Calculated properties

Task: estimate the PBEsol result for VSi5C6 [P-4m2] (at 7.5 GPa).
Answer: volume change -3.182 %